DFT results

Crystal, Case, Functional, Rh-C distance in the transition state (breaking bond) [Å], Magnitude of the transition state's imaginary frequency (rigid slab) [cm-1], Net Bader charge on the adsorbate in the transition state [e], Zero-point correction to the forward barrier [eV]
the reaction RhCl(CO)2* → RhCl(CO)* + CO* on Rh(211) precovered with 10.3 B per nm², 1.07 nm² cell, rev-vdW-DF2, 2.65, 82, -0.70, -0.01